Computed values

Ir3Co (P-6m2) / HSE06 / net magnetic moment 0.73 μB per atom
BaRhTeO6, (11-20) film, about 8 Å thick (on the ordered crystal's own axes), with S for the outermost O / HISS / largest spin moment on one atom 0.386 μB
BaSrNiPtPb6 (Amm2) / HSE06 / computed band gap 0.00 eV
Hf3TiS4Se4 (Pm), sheet, 2 layers / rVV10 (remark: doubtful) / mean electron effective mass 0.53 electron masses
Li3Hg2In3S8 (P-4) / PBEsol / elastic Debye temperature 217.0 K
CaAl2Se4, (100) film, about 7 Å thick (on the ordered crystal's own axes), with Te for the outermost Se / HISS / computed smallest direct gap 3.664 eV
Ba3LaO4(010) surface (C2/m), 3.8 Å thick film / BEEF-vdW / work function 2.38 eV
Zr2Sn2SSe7 (P3m1), Al substituting for Sn (next to 6 Se), 12.5% Al / optPBE-vdW / computed widest gap near the Fermi level 0.330 eV / computed gap between filled and empty levels 0.000 eV